{"compound": "Lu3HfN4", "space_group": "Cmmm", "system": "keeping the Y3HfN4 lattice", "method": "PBEsol", "calculated electronic band gap [eV]": 0.00}